{"formula": "TaZrS₄", "sg": "P2/m", "case": "neutral Ta interstitial, relative to the pure elements, supercell of 24 atoms", "xc": "HSE06+D3(BJ)", "remark": "doubtful: it includes the strain energy of another functional's geometry", "formation energy [eV]": -0.4}
{"formula": "Ba₃Sc₂NbO₉", "sg": "P3̄m1", "case": "neutral H interstitial defect, relative to the pure elements, supercell of 30 atoms", "xc": "HSE06", "remark": "doubtful: it includes the strain energy of another functional's geometry", "formation energy [eV]": -2.4}
{"formula": "Zn₇S₄Se₃", "sg": "Cm", "case": "neutral vacant S site (site 1 of 4), relative to the pure elements, supercell of 28 atoms", "xc": "PBEsol", "formation energy [eV]": 3.7}
{"formula": "In₂GaAl₃N₆", "sg": "Pm", "case": "neutral vacant N site (site 2 of 6), relative to the pure elements, supercell of 24 atoms", "xc": "HSE06", "remark": "doubtful: it includes the strain energy of another functional's geometry", "formation energy [eV]": 3.5}